Calculated properties

crystal; system; theory; remark; shortest Cl–Ru interatomic distance [Å]; shortest Cl–Al interatomic distance [Å]; Bader charge of the Cl solute [e]; grain boundary expansion relative to the clean boundary, measured along the boundary normal [Å]
substitutional Cl on the Al site at the Σ7(321)[-111] symmetric tilt grain boundary in CsCl-type RuAl; areal solute density 3.0 atoms/nm²; r2SCAN; the solute changed the boundary's structure; 2.34; 2.62; -0.66; 0.10